Formula, Symmetry, Method, V/N [Å^3/atom]
Ca2Pt2Ge3, Cmcm, r²SCAN, 19.5
C15H18O7, P21, r2SCAN+rVV10, 8.9
LaPt2Si, Cmcm, r²SCAN, 20.0
CoSbAsO6, P-31c, r2SCAN+U, 10.8
RhIrAl2, Fm-3m, r²SCAN, 13.3
Hf3Ni3Bi4, I-43d, r²SCAN, 19.9
CaLa2MgN, P4/mmm, r2SCAN+rVV10, 26.7
Sc6GeSe2S3, C2/m, r²SCAN, 19.1
Cu3Mn2O8, P-1, r2SCAN+U, 11.6
Cs3Nb2I9, P63/mmc, r2SCAN+rVV10, 40.7
Sc8IrAl2, Immm, r²SCAN, 21.5
BaAgPuSe3, Cmcm, r2SCAN+rVV10, 27.4